compound & symmetry & method & remark & total energy with respect to the C2 configuration with 33% unlike-atom pairs [meV/atom] \\
\hline
TeSe5 & P2 & HSEsol & doubtful: it includes the strain energy of another functional's geometry & -7.106 \\